DFT results

According to r²SCAN+D3(BJ), the neutral point defect V_Hf (next to 2 S and 4 Se) in Hf3ZrS2Se6 (space group P1) (supercell size: 36 atoms) has a mean radial shift ⟨Δr⟩ of the defect's first neighbours (negative if inward) of -0.120 Å and a largest displacement magnitude among host-lattice atoms of 0.868 Å. At the DFT (r2SCAN) level, the neutral point defect V_Ga (5-fold site) in Hf3Cu6Ga5 (space group C2/m) (supercell size: 28 atoms) shows a mean radial shift ⟨Δr⟩ of the defect's first neighbours (negative if inward) of -0.134 Å and a largest displacement magnitude among host-lattice atoms of 0.381 Å. According to hybrid DFT (HSE06), a neutral O vacancy (site 1 of 7) in Sr2V2O7 (space group P-1) (44-atom cell) has a mean radial shift ⟨Δr⟩ of the defect's first neighbours (negative if inward) of 0.305 Å and a largest displacement magnitude among host-lattice atoms of 0.327 Å. At the DFT (r2SCAN) level, the neutral point defect V_Al in Al2BAs3 (space group I-4m2) (supercell size: 30 atoms) shows a mean radial shift ⟨Δr⟩ of the defect's first neighbours (negative if inward) of -0.247 Å and a largest displacement magnitude among host-lattice atoms of 0.341 Å. According to DFT (r2SCAN), the neutral point defect Ni_Co in Co8NiB2Si4 (space group I-42m) (supercell size: 30 atoms) has a mean radial shift ⟨Δr⟩ of the defect's first neighbours (negative if inward) of 0.013 Å and a largest displacement magnitude among host-lattice atoms of 0.035 Å. At the DFT (r2SCAN) level, a neutral Li vacancy (next to 4 Li and 4 Pd) in Li2PdSb (space group F-43m) (32-atom cell) shows a mean radial shift ⟨Δr⟩ of the defect's first neighbours (negative if inward) of -0.129 Å. At the DFT (r2SCAN) level, the neutral point defect V_Sr (10-fold site) in Sr2OPo (space group P4/nmm) (supercell size: 32 atoms) shows a mean radial shift ⟨Δr⟩ of the defect's first neighbours (negative if inward) of 1.188 Å and a largest displacement magnitude among host-lattice atoms of 1.188 Å. According to DFT (PBEsol), the neutral point defect V_Ni (next to 7 Fe, 4 Ni and 1 Si) in Fe5Ni6Si (space group C2/m) (supercell size: 24 atoms) has a mean radial shift ⟨Δr⟩ of the defect's first neighbours (negative if inward) of -0.026 Å and a largest displacement magnitude among host-lattice atoms of 0.080 Å. At the DFT (r2SCAN) level, a neutral Al-on-Ag antisite in LaAg2Al3 (space group P6/mmm) (36-atom cell) shows a mean radial shift ⟨Δr⟩ of the defect's first neighbours (negative if inward) of -0.015 Å and a largest displacement magnitude among host-lattice atoms of 0.083 Å. According to DFT (r2SCAN), the neutral point defect V_Ta (next to 2 Mo and 6 W) in Ta6W5Mo (space group Immm) (supercell size: 24 atoms) has a mean radial shift ⟨Δr⟩ of the defect's first neighbours (negative if inward) of -0.060 Å and a largest displacement magnitude among host-lattice atoms of 0.070 Å. At the DFT (r2SCAN) level, the neutral point defect Ti_Co in Ti2CoAl2 (space group I4mm) (supercell size: 25 atoms) shows a mean radial shift ⟨Δr⟩ of the defect's first neighbours (negative if inward) of 0.077 Å and a largest displacement magnitude among host-lattice atoms of 0.147 Å. According to DFT (r2SCAN), the neutral point defect V_Mg in BaMgPt2Zn (space group I-4m2) (supercell size: 25 atoms) has a mean radial shift ⟨Δr⟩ of the defect's first neighbours (negative if inward) of 0.072 Å and a largest displacement magnitude among host-lattice atoms of 0.164 Å. According to hybrid DFT (HSE06), a neutral As-on-Ga antisite (site 4 of 4) in Ga4Al3P2As5 (space group Cm) (42-atom cell) has a mean radial shift ⟨Δr⟩ of the defect's first neighbours (negative if inward) of 0.134 Å and a largest displacement magnitude among host-lattice atoms of 0.163 Å. According to hybrid DFT (HSE06), the neutral point defect V_Sn (site 2 of 3) in Sn3GeO5 (space group P21) (supercell size: 36 atoms) has a mean radial shift ⟨Δr⟩ of the defect's first neighbours (negative if inward) of 0.300 Å and a largest displacement magnitude among host-lattice atoms of 0.706 Å. According to r²SCAN+D3(BJ), the neutral point defect S_Ge in Sn2GeS3Se3 (space group P3m1) (supercell size: 36 atoms) has a mean radial shift ⟨Δr⟩ of the defect's first neighbours (negative if inward) of 0.037 Å and a largest displacement magnitude among host-lattice atoms of 0.104 Å. According to r²SCAN+D3(BJ), a neutral Nb vacancy in TaNb2WS8 (space group Imm2) (24-atom cell) has a mean radial shift ⟨Δr⟩ of the defect's first neighbours (negative if inward) of 0.059 Å and a largest displacement magnitude among host-lattice atoms of 0.098 Å.